Computed values

r2SCAN+rVV10 predicts that the reaction SiMe2(tBu)(NMe2) → SiMe2(tBu)* + NMe2* (SiMe2(tBu)(NMe2) = (tert-butyl)(dimethylamino)dimethylsilane) on clean (110) facet of W (cell footprint 1.13 nm²) has a lower bound on the transition state's imaginary frequency of 85 cm-1. r2SCAN+rVV10 gives the reaction O-H* + SiHCl3 → O-SiHCl2* + HCl on OH-terminated amorphous Al2O3 (7.2 OH nm⁻²) (cell footprint 1.11 nm²) (remark: one patch of a glass that a learned potential made; other bonds change too; the slab has a lower form) a lower bound on the transition state's imaginary frequency of 123 cm-1.